Simulation summary

At the r2SCAN meta-GGA level, an O atom (bonded to 3 Ga; 3.08 Å from the defect) at interstitial H (charge -1; as H on metal; nearest metals Ga at 1.6 Å, Zn at 1.9 Å, Ga at 3.0 Å, Ga at 3.3 Å and Ga at 3.6 Å) in amorphous GaZnO_x (Ga/Zn = 2/1) (remark: such values missed their lab check; a learned potential made the glass; usually not the lowest form at this charge; includes a lasting rearrangement of the glass) shows a ¹⁷O NMR quadrupolar coupling parameter C_Q of 6.83 MHz and an asymmetry parameter of the nuclear quadrupole interaction of 0.49.
At the r2SCAN meta-GGA level, Sn-segregated Ru(0001)/TaN(0001) coincidence interface, with TaN in the WC prototype and Ta-terminated (1 solute per 1.01 nm², 16:13 surface unit cell match, twist angle 13.9°, TaN strain 2.2% and 2.2%) (remark: this method missed its lab check; an idealized interface, with no sites tried inside the TaN; the host has moments that may be an artifact; the conductor would break within itself first) shows a change in ideal work of separation per segregant atom, Rice-Wang thermodynamic model, segregant on the TaN fracture surface (negative if embrittling) of -1.59 eV and a ΔW_sep/A, solute on the TaN fracture surface of -0.25 J/m2.
According to RPBE, a single Sn atom adsorbed on Rh(110) (remark: the same calculation in r2SCAN+rVV10 missed its lab check on metal adatoms) has an Ead, free-atom reference (negative for exothermic adsorption) of -4.663 eV.
According to r2SCAN meta-GGA, an O atom (bonded to 1 In and 2 Ga; 2.63 Å from the defect) at interstitial H (charge -1; as H on metal; nearest metals In at 1.7 Å, Ga at 2.7 Å, In at 2.8 Å, Ga at 2.8 Å and Ga at 3.4 Å) in amorphous InGaO_x (In/Ga = 1/1) (remark: not checked against measurements; a learned potential made the glass; usually not the lowest form at this charge; without the cell's charged background, about 0.2 eV higher per unit of positive charge; with the core hole its sign may differ) has an initial-state ΔBE(O 1s) vs. the O mean in the defect-free film of -0.04 eV and an initial-state ΔBE(O 1s) vs. the same atom without the defect of -0.05 eV.
According to HSE06 hybrid DFT, N_O with added H near the a-HfO2/a-In2O3 interface (2.3 Å into the a-In2O3 from interface 1) (remark: one site in one model; the passivant doesn't stay bonded at the defect; its depth differs with its charge) has an integrated spin density in charge state 0 of 0.00 μB.
According to HSE06 hybrid DFT, B_{Al}–Ge_{Al} in wurtzite AlN (charge 0, spin 1/2, about C1 symmetry, nucleus: Al with 4 N at 1.88 to 1.89 Å, 3.18 Å from the atom with the most spin) (remark: this charge is never the stable one; the isotropic part lacks core polarization) has a principal ²⁷Al hyperfine coupling of smallest magnitude of 15.0 MHz, an intermediate-magnitude principal value of the ²⁷Al hyperfine tensor of 15.1 MHz and a principal ²⁷Al hyperfine coupling of largest magnitude of 19.1 MHz.
According to r2SCAN+rVV10, a neutral Sn atom on Ga's site in clean GaSb(110) (1.58 nm² cell) has a net atomic charge of Sn from Bader analysis, top layer of 0.28 e, a net atomic charge of Sn from Bader analysis, second layer of 0.34 e, a Bader partial charge on tin in the 3rd atomic layer of 0.35 e, a Bader charge of the Sn atom in the fourth atomic layer of 0.36 e and a q_Bader(Sn), sixth atomic layer of 0.36 e.
According to HSE06 hybrid DFT, Fe substituting for In near the a-HfO2/a-In3GaZn2O8 interface (d = 0.7 Å from interface 2 into a-In3GaZn2O8, local coordination 6 × O) (remark: one site in one model; this method missed its lab check) has a one third of the trace of the 57Fe hyperfine tensor A, atom with the most spin, charge state +2 of -17.2 MHz.
According to r2SCAN meta-GGA, an O atom (bonded to 2 In and 2 Ga; 3.36 Å from the defect) at an O vacancy holding one H (charge -1; as H on metal; the missing O was bonded to 1 In, 1 Ga and 1 Zn; nearest metals In at 1.7 Å, Ga at 1.8 Å, Ga at 2.7 Å, Ga at 3.1 Å and In at 3.7 Å) in amorphous InGaZnO_x (In/Ga/Zn molar ratio 3/2/1) (remark: such values missed their lab check; a learned potential made the glass; metals trap two of the electrons, and in HSE06 such forms are almost never as stable as charge +1; includes a lasting rearrangement of the glass) has a ¹⁷O NMR quadrupolar coupling parameter C_Q of 3.90 MHz and an asymmetry parameter of the nuclear quadrupole interaction of 0.51.
According to ωB97M-V/SMD//B3LYP-D4 with 12 explicit outer waters, the reaction of [As(C2H4NO2)(OH)2] with C2H5NO2 in water to give [As(C2H4NO2)2(OH)] and H2O (ligand, in any protonation state: glycinate) (remark: not checked against measurements, and ωB97M-V/SMD's mean absolute error on binding constants is 2.5 log units; a species may have a lower form) has a decimal logarithm of the equilibrium constant K at 25 °C of -6.7 and a ΔG° of reaction at 25 °C of 38.1 kJ/mol.
At the r2SCAN meta-GGA level, a Zn atom (bonded to 4 O; 2.61 Å from the defect) at interstitial H (charge +1; as a hydroxyl; nearest metals Ga at 2.4 Å, In at 2.5 Å, Zn at 2.6 Å, Zn at 2.7 Å and In at 3.2 Å) in amorphous InGaZnO_x (In/Ga/Zn molar ratio 2/1/3) (remark: not checked against measurements; a learned potential made the glass; includes a lasting rearrangement of the glass; without the cell's charged background, about 0.2 eV higher per unit of positive charge; with the core hole its sign may differ) shows an initial-state ΔBE(Zn 1s) vs. the Zn mean in the defect-free film of -0.20 eV and an initial-state ΔBE(Zn 1s) vs. the same atom without the defect of 0.23 eV.
At the HISS level, an O vacancy with added F near the interface of monoclinic HfO2(001) on amorphous SiO2 (0.8 Å into the monoclinic HfO2 from interface 2) (remark: one site in one model; includes a wider rearrangement of the stack; not checked against measurements) shows a binding energy of F relative to a free F atom (positive if bound), charge state -1 before and after binding of 6.61 eV and a binding energy (positive if bound) relative to a free F atom (Fermi level at the CBM of monoclinic HfO2) of 6.61 eV.
At the r2SCAN on rescaled PBEsol geometries level, a freestanding 1.19 nm (0001) film of Co (P6_3/mmc) (slab of 6 atomic layers, ordered O adlayer (9.6 atoms/nm²) on the top surface) shows a density of states at the Fermi energy per conductor atom of 0.514 states/(eV atom).
At the HSE06 hybrid DFT level, O vacancy in amorphous In–Ga–Zn–O with a cation ratio In:Ga:Zn of 5:1:3 (remark: a learned potential made the glass; probably too shallow; leaves out levels buried in the valence band; some of its traps are shallow in r2SCAN, and may ionise in a larger cell) shows a σ of the occupied KS defect level over sites, charge 0 of 0.31 eV.
At the LDA on r2SCAN+rVV10 geometries level, a polar Pca2_1 ZrO2(111) slab between the (0001) faces of two ruthenium electrodes shorted together (6 cation planes thick, hcp Ru strained to fit the film, abrupt single-domain model, polarization counted from cubic fluorite, with 1/2 O removed and 1/2 N added for each outermost cation at its top interface, polarized toward the top interface) (remark: not checked against measurements; includes any change in the interface's reconstruction) shows an energy change from the stoichiometric interface (relative to O2 and N2 at 0 K, uncorrected) of 1.77 eV per O replaced.
At the binary-encounter-Bethe (BEB) theory on G0W0 levels//ωB97X-D3(BJ) level, gaseous AlMe(OtBu) (name: (tert-butoxo)(methyl)aluminium) (remark: not checked against measurements) shows a σ_ion (total, electron impact, 8 eV) of 0.108 Å², a σ_ion (total, electron impact, 10 eV) of 0.468 Å², a σ_ion (total, electron impact, 12 eV) of 1.13 Å², a σ_ion (total, electron impact, 15 eV) of 3.15 Å², a σ_ion (total, electron impact, 20 eV) of 7.76 Å² and a σ_ion (total, electron impact, 30 eV) of 14.2 Å².
According to r2SCAN ΔSCF on r2SCAN+rVV10 geometries, a Hf atom (in a molecule with no bond to the surface; bonded to 4 O) of intact adsorbed Hf(OMe)4 on Ru(0001), with a full layer of H in fcc hollows (coverage 0.99 per nm²) (remark: not checked against measurements; less sure for a transition metal in a compound) has an initial-state part of the Hf 4f7/2 shift (relative to Hf bonded to 4 O in gaseous Hf(OMe)4, after adding the adsorbate-free surface's work function) of 0.85 eV.
At the r2SCAN meta-GGA level, a Zn atom (bonded to 5 O; 3.97 Å from the defect) at an O vacancy (charge 0; the missing O was bonded to 3 Ga; nearest metals Ga at 1.4 Å, Ga at 1.7 Å, Ga at 2.4 Å, Zn at 3.4 Å and Zn at 3.7 Å) in amorphous GaZnO_x (Ga/Zn = 1/2) (remark: such values missed their lab check; a learned potential made the glass; includes a lasting rearrangement of the glass) shows a zinc-67 quadrupolar coupling C_Q of 29.0 MHz and an asymmetry parameter of the nuclear quadrupole interaction of 0.45.
According to HSE06 on r2SCAN+rVV10 geometries, (Ca, Ti) co-doped layered hexagonal Al0.67Sc0.33N with 4.17% Ca and 4.17% Ti on the cation sites, layers held flat (no applied stress, one SQS realization with cell contents Al28Sc16Ti2Ca2N48) (remark: not checked against measurements) has a total energy relative to the wurtzite structure of 55.0 meV per formula unit.
According to PBEsol (partly with r2SCAN force constants) + T-matrix and Boltzmann transport, the point defect Ir_{Si} in β-Si3N4 (defects of charge +1 at 1×10²⁰ cm⁻³, no scattering by free electrons or holes, mean over crystal directions) (remark: the same calculation in r2SCAN missed its lab check on dopants that give free carriers; the defect's scattering is probably a little low; this method makes the pure crystal's conductivity far too high) has a phonon thermal conductivity at 300 K with defect-induced force-constant changes but no mass difference of 76.7 W/(m·K).
At the optB88-vdW//rev-vdW-DF2 level, the dissociation of adsorbed CH3CH2I to adsorbed CH2CH2I and H on Mo(110) with 2.3 preadsorbed acetylacetonate ligands per nm² (1.75 nm² cell, acac: acetylacetonate) (remark: the same calculation in rev-vdW-DF2 missed its lab check on clean surfaces' barriers; the layer has a lower arrangement that the search missed; the path may rise further; any barrier to entering the layer is left out; only an estimate, as no saddle converged; a reactant or product has no intact minimum; further bonds break past the saddle) shows a transition-state energy relative to the gas-phase reactant of -0.55 eV.
At the HSE06 ΔSCF on r2SCAN+rVV10 geometries level, an F atom (in C4F5; bonded to C; F-C 1.37 Å) of reacted hexafluorobutadiene (split into C4F5 (on Mg and O) and F (on Mg)) on bare MgO(100) (coverage 0.71 per nm²) (remark: not checked against measurements; other products may be lower) shows a core-level F 1s binding-energy shift relative to F bonded to C in gaseous C4F6, F-C 1.31 Å of -3.59 eV.
According to r2SCAN meta-GGA, B_{Ga}–Mg_{Ga} in zincblende GaAs (F-43m) (defect charge of -1) has a Bader charge on a single As atom at 1.3 Å from the defect centre of -0.80 e, a mean Bader charge per atom for 2 As atoms lying 2.9 Å from the defect center of -0.54 e, a mean Bader charge per atom for 2 As atoms lying 3.3 Å from the defect center of -0.93 e, a Bader charge on a single Ga atom at 3.3 Å from the defect centre of 0.65 e, a Bader charge on a single Ga atom at 3.4 Å from the defect centre of 0.66 e and a Bader charge on a single As atom at 4.0 Å from the defect centre of -0.54 e.
At the LC-ωPBE-D3(BJ)/SMD//B3LYP-D4 level, the reaction Si(OH)3-OH + F⁻ (Si–O cleavage, aq) (associative attack at 1 molar etchant, with 6 more water molecules included explicitly) (remark: this method missed its lab check; the change with temperature is unreliable) shows a log10(k_Eyring/s⁻¹) per bond at 80 °C with 1 mol/L etchant of 1.0.
According to PBEsol ΔSCF on r2SCAN+rVV10 geometries, a C atom (in a molecule with no bond to the surface; bonded to 3 H and Si; one of 3 alike) of intact adsorbed SiMe3(OMe) on Si(100)-(2×1) with every dimer capped by one OH and one H, the OH groups aligned on one side of the row (at a coverage of 0.85/nm²) (remark: not checked against measurements; the surface is metastable, as it has a lower form) has a core-level C 1s binding-energy shift relative to C bonded to 3 H and Si in gaseous SiMe3(OMe) of -0.36 eV.
According to RPBE//rev-vdW-DF2, Mo(HI)NI* on the Mo/N-terminated β-Mo2N(001) surface (remark: the same calculation in rev-vdW-DF2 missed its lab check; some starts fell apart, so it may be short-lived) has a formation energy referenced to solid Mo and gas-phase HI, NH3 and H2 of -0.08 eV.
According to r2SCAN+rVV10, a free-standing fluorite (Fm-3m) CeO2(111) slab with 6 cation layers (p(1×2), clean surfaces, 2 substitutional Gd at Ce sites with 1 O vacancy per 102 Å² cell, dopants in the surface cation layer) (remark: not checked against measurements) has an average change in bond vectors upon doping, cation layer 1 counted from the surface near the dopants of 0.26 angstrom, an average change in bond vectors upon doping, cation layer 2 counted from the surface near the dopants of 0.06 angstrom, an average change in bond vectors upon doping, cation layer 3 counted from the surface near the dopants of 0.02 angstrom, an average change in bond vectors upon doping, cation layer 4 counted from the surface near the dopants of 0.01 angstrom, an average change in bond vectors upon doping, cation layer 5 counted from the surface near the dopants of 0.00 angstrom and an average change in bond vectors upon doping, cation layer 6 counted from the surface near the dopants of 0.00 angstrom.
According to HSE06 hybrid DFT, Zn substituting for Hf near the a-HfO2/a-InGa3Zn2O8 interface (d = 0.9 Å from interface 2 into a-HfO2, local coordination 6 × O) (remark: one site in one model; a metastable level; involves a charge at which the stack's own anions bond to each other; this method missed its lab check; includes rebonding) has a ΔQ = (Σ mi ΔR_i²)^½ between charge states 0 and -1 of 8.1 amu^½ Å.
According to binary-encounter-Bethe (BEB) theory on G0W0 levels//ωB97X-D3(BJ), gaseous SiCl3(dmae) (name: trichloro(2-dimethylaminoethoxy)silane) (remark: not checked against measurements) has an ionization rate constant Kiz for Maxwellian electrons at Te = 2 eV of 5.2e-16 m³/s, an ionization rate constant Kiz for Maxwellian electrons at Te = 3 eV of 4.7e-15 m³/s, an ionization rate constant Kiz for Maxwellian electrons at Te = 5 eV of 3.3e-14 m³/s and an ionization rate constant Kiz for Maxwellian electrons at Te = 10 eV of 1.9e-13 m³/s.
At the rev-vdW-DF2//r2SCAN+rVV10 level, the reaction O-H* + O-AlEt2* → (O)2AlEt* + C2H6 (later ligand exchange; following O-H* + AlEt3 → O-AlEt2* + C2H6; the grafted Al is bonded to one O and one OH of the surface) on (0001)-oriented α-Al2O3 with a hydroxylated surface, 15.3 bridge-bonded OH per nm² (A = 1.37 nm² per surface cell) (remark: not checked against measurements) shows a best-site reaction energy, products separated of -1.63 eV.
According to r2SCAN+rVV10, BF3 adsorbed on the hydroxylated monoclinic HfO2 (001) surface (7.6 bridging OH/nm²) (non-dissociative adsorption, θ = 0.95 nm⁻²) has a deformation energy of the surface of 0.75 eV, an adsorbate distortion energy of 2.24 eV, an interaction energy between the distorted adsorbate and distorted surface of -4.91 eV, an E_ads,nl (nonlocal dispersion part of the adsorption energy) of -0.26 eV, a ΔZPE_ads of 0.04 eV and a highest harmonic wavenumber of the adsorbate of 1175 1/cm.
At the B3LYP-D4/C-PCM level, Si-O bond breaking by OH⁻(aq) in SiO2 modeled as a Si(OH)2F-OSiH3 cluster (associative attack at 1 molar etchant, with 4 more water molecules included explicitly) (remark: this method missed its lab check) shows a Gibbs free energy increase at 25 °C between the two points that define the ωB97M-V barrier of 72.0 kJ/mol.